Calculated properties

| Formula | Symmetry | Case | Functional | Average volume per atom [Å3/atom] |
|---|---|---|---|---|
| Zn$_{3}$Ga$_{3}$Si$_{2}$TaO$_{14}$ | No. 150 | - | MACE-MPA-0 (machine-learned potential) | 12 |
| PdNi3 | I4/mmm | - | GGA-PBEsol | 12 |
| Sn$_{4}$CdPbS$_{6}$ | No. 10 | at 2 GPa | MACE-MPA-0 (machine-learned potential) | 24 |
| CaSeO4 | I41/a | - | DFT-LDA | 12 |